Simulation summary

Q: What does HSE06 on r2SCAN geometries give for indium replacing silicon at the Shockley partial of 90° character in silicon (Si) in Fd-3m (Burgers vector 1/6⟨112⟩, line along ⟨110⟩, glide plane (111), core structure: glide set, with the double-period reconstruction, one defect per 15.4 Å of line) (remark: the same calculation in r2SCAN missed its lab check)?
A: The E<sub>b</sub> to the dislocation (E<sub>b</sub> > 0 attractive), E<sub>F</sub> − E<sub>VBM</sub> = 0.09 eV is 0.76 eV and the E<sub>b</sub> to the dislocation (E<sub>b</sub> > 0 attractive), E<sub>F</sub> − E<sub>VBM</sub> = 0.97 eV is 0.77 eV.